DFT results

Ca2FeO3Br in P4/nmm, No. 129 by r2SCAN (remark: not the ground state) -> density of states within about 0.4 eV of the Fermi level 0.140 states/eV per atom, spin polarisation near the Fermi level -54.83 %, largest spin moment on one atom 3.751 μB